SbAsSSe2 (C2/m) | PET-OMat-S+D3(BJ) (machine-learned potential) (remark: doubtful: the cell and its end members may not have kept one structure) | excess enthalpy over a mechanical mixture of R-3m Sb2SSe2 and R-3m As2SSe2: 12.45 meV atom⁻¹